Simulation summary

With harmonic transition-state theory on RPBE//rev-vdW-DF2, we obtain for surface decomposition of SiBrI* to SiBr* + I* on the Si termination of tetragonal-phase MoSi2(112) a log10 of the forward rate constant in s⁻¹ at 200 °C of 11.5, a log10 of the forward rate constant in s⁻¹ at 300 °C of 11.7 and a log10 of the forward rate constant in s⁻¹ at 400 °C of 11.8.